Simulation summary

Formula; Space group; Case; Functional; Remark; Result
Mg3Pb4S3Se4; R3m, rhombohedral; +2.25% [11-20]/[0001] shear strain; DFT-PBEsol; -; "strain energy 1.623 meV/atom; τ 0.978 GPa"
TaMoN; P4/nmm, tetragonal; -; optB88-vdW; -; electronic density of states near the Fermi level (within about 0.2 eV) 0.273 states/eV per atom
V3NbFe2; P4/mmm; -; SCAN+rVV10; doubtful; "electronic density of states near the Fermi level (within about 0.2 eV) 0.832 states/eV per atom; spin polarization near the Fermi level 14.81 %; highest spin moment of any atom 2.002 Bohr magnetons"
In7P2AsSb4; R3m; -; PET-MAD-S 1.6 (machine-learned potential); -; ΔEf -0.25 eV per atom